DFT results

BEEF-vdW gives Y2C electride [R-3m] (-0.75% biaxial strain in the (10-10) plane) a N(E) within ~0.2 eV of EF of 0.901 states/eV per atom, an average electron speed at the Fermi level of 2.108 10⁵ m/s, an energy relative to the unstrained structure of 1.070 meV/atom and a mean biaxial stress (tension positive) of -1.009 GPa.
DFT-LDA gives IrCo2PdGa4 [R-3m] (remark: doubtful: it includes the strain energy of another functional's geometry) a formation enthalpy of -0.4 eV atom⁻¹.
HSE gives MnNaCs2H6 [#164] (spins parallel) a calculated E_gap of 2.5 eV.
PET-MAD-S 1.6+D3(BJ) (machine-learned potential) predicts that KCN [Cc] (at 2 GPa) has an atomic volume of 20 Å³/atom.
MS-B86bl gives Ga5NiLu [#123] a N(E) within ~0.2 eV of EF of 0.363 states/eV per atom.
PET-OMAD-S (machine-learned potential) gives Cd6PbS3Se4 [#160] a bulk modulus B of 69 GPa.
MS1 predicts that HgCaGe [#62] has a power reflection coefficient at 589 nm of 60.00 %, a 193 nm refractive index of 1.026 and a 193 nm extinction coefficient of 1.731.
r²SCAN gives Ga3InCo4La2 [#115] (+1% uniaxial strain along [001]) an avg. transverse strain εT of -0.369 %.
PET-OMAD-S (machine-learned potential) gives D023 InPd3 (-1.5% biaxial strain in the (110) plane) an energy relative to the unstrained structure of 4.597 meV/atom and a mean biaxial stress (tension positive) of -3.112 GPa.
vdW-DF-C09 predicts that SnCdN2 [#122] has a formation enthalpy of -0.1 eV atom⁻¹.
GGA-PBEsol gives ScRhGa [Pnma] a min. optical phonon freq. at Γ (imag. as negative) of 70.88 cm^-1.
r²SCAN gives palmierite-type Ba3Nb2O8 [R-3m] (+1% biaxial strain in the (0001) plane, other dimensions held) a calculated minimum vertical band gap of 5.315 eV.
r2SCAN-L gives HgAg3Se2 [#155] (remark: doubtful: it includes the strain energy of another functional's geometry) a formation enthalpy of 0.0 eV atom⁻¹.
r²SCAN gives TiFeNiGa [F-43m] (remark: not the ground state) a formation enthalpy of -0.4 eV atom⁻¹.
GGA-PBEsol predicts that AlSc4AgSe8 [#111] has a hole effective mass (harmonic mean over directions) of 0.981 m0.
PET-OMat-S+D3(BJ) (machine-learned potential) predicts that In3AlSb4 [Cm] has an atomic volume of 33 Å³/atom.
HSE predicts that AlWO4 [#12] (+1.2% biaxial strain in the (001) plane) has a calculated minimum vertical band gap of 2.399 eV, an energy relative to the unstrained structure of 3.705 meV/atom and a mean biaxial stress (tension positive) of 5.261 GPa.
r²SCAN predicts that GaAgSc [#187] has a power reflection coefficient at 589 nm of 54.50 %, a 589 nm refractive index of 2.185, a 589 nm extinction coefficient of 3.011, a 193 nm refractive index of 1.248 and a 193 nm extinction coefficient of 2.149.
RPA@r2SCAN gives NiTa2 [#139] a formation enthalpy of -0.1 eV atom⁻¹.
MS-B86bl gives AuSrO2 [#12] (remark: doubtful) a hole effective mass (harmonic mean over directions) of 1.545 m0.
GAM predicts that TiAgB [P-3m1] has an atomic volume of 13 Å³/atom.
GGA-PBEsol predicts that Al5Fe6Mn [#65] has an atomic volume of 11 Å³/atom.
PET-OMat-S (machine-learned potential) gives AlCuY2 [#123] a bulk modulus B of 64 GPa.
BLYP predicts that YSO [P1] has a formation enthalpy of -2.5 eV atom⁻¹.